* monoclinic hafnium oxide [No. 14], Sc$_\text{Hf}$–Sc$_\text{Hf}$ center, charge -1, spin 1/2, about C1 symmetry, nucleus: O with 2 Hf at 2.02 to 2.11 Å and 1 Sc at 2.06 Å, 2.77 Å from the atom with the most spin: DD-PBE0 on HSE06 geometries (remark: this charge is never the stable one) isotropic part of the ¹⁷O hyperfine tensor -5.61 MHz, ¹⁷O dipolar hyperfine coupling T (A∥ = a$_{iso}$ + 2T) -5.37 MHz, ¹⁷O C$_{Q}$ 0.66 MHz, Voronoi spin population of the atom 0.030 electrons
* θ-alumina, Hf$_\text{Al}$–N$_\text{O}$ center, charge -1, spin 1/2, on the Al site with 6 O at a mean 1.93 Å and the O site with 4 Al at a mean 1.93 Å, about Cs symmetry, nucleus: O with 2 Al at 1.75 to 1.80 Å and 1 Hf at 2.04 Å, 2.04 Å from the atom with the most spin, mean of 2 alike: HSE06 hybrid DFT isotropic part of the ¹⁷O hyperfine tensor -35.3 MHz, ¹⁷O dipolar hyperfine coupling T (A∥ = a$_{iso}$ + 2T) -8.14 MHz, ¹⁷O C$_{Q}$ -1.60 MHz, quadrupole asymmetry parameter 0.64, Voronoi spin population of the atom 0.077 electrons, N$_{s}$↑ − N$_{s}$↓ in the atom's PAW sphere 0.004 electrons
* ordered Hf$_{0.5}$Zr$_{0.5}$O$_{2}$ [No. 7], Y$_\text{Hf}$, polar orthorhombic phase, Hf and Zr in alternate (001) planes, charge +1, spin 1, about C1 symmetry, nucleus: O with 2 Zr at 2.06 to 2.36 Å, 1 Hf at 2.17 Å and 1 O at 2.29 Å, 2.8 Å from the atom with the most spin: PBEsol on HSE06 geometries (remark: a lower, rearranged state exists; the defect's images may have set the spin's place) isotropic part of the ¹⁷O hyperfine tensor -13.8 MHz, ¹⁷O dipolar hyperfine coupling T (A∥ = a$_{iso}$ + 2T) -28.4 MHz, ¹⁷O C$_{Q}$ -5.69 MHz, Voronoi spin population of the atom 0.375 electrons
* low quartz (silica), B$_\text{Si}$–S$_\text{O}$ center, charge +2, spin 1/2, about C1 symmetry, nucleus: O with 2 Si at 1.62 Å, 2.83 Å from the atom with the most spin: PBEsol on HSE06 geometries isotropic part of the ¹⁷O hyperfine tensor -13.7 MHz, ¹⁷O dipolar hyperfine coupling T (A∥ = a$_{iso}$ + 2T) -5.88 MHz, ¹⁷O C$_{Q}$ -4.83 MHz, Voronoi spin population of the atom 0.040 electrons
* monoclinic ZrO2 [P21/c], Sc on Zr's site next to a vacancy of O, charge +2, spin 1/2, on the O site with 3 Zr at a mean 2.09 Å, about C1 symmetry, nucleus: O with 2 Zr at 2.05 to 2.18 Å and 1 Sc at 2.11 Å, 2.51 Å from the atom with the most spin: DD-PBE0 on HSE06 geometries isotropic part of the ¹⁷O hyperfine tensor -23.2 MHz, ¹⁷O dipolar hyperfine coupling T (A∥ = a$_{iso}$ + 2T) -21.4 MHz, ¹⁷O C$_{Q}$ 1.86 MHz, Voronoi spin population of the atom 0.128 electrons
* beta-Ga2O3 [C2/m], Si on Ga's site next to Ti on Ga's site, charge +1, spin 1/2, on the Ga site with 4 O at a mean 1.84 Å and the Ga site with 6 O at a mean 2.00 Å, about Cs symmetry, nucleus: O with 1 Si at 1.65 Å and 1 Ti at 2.08 Å, 2.08 Å from the atom with the most spin: r2SCAN on HSE06 geometries (remark: in a test radical the isotropic part was over 25% off the all-electron value) isotropic part of the ¹⁷O hyperfine tensor 2.01 MHz, ¹⁷O dipolar hyperfine coupling T (A∥ = a$_{iso}$ + 2T) -0.25 MHz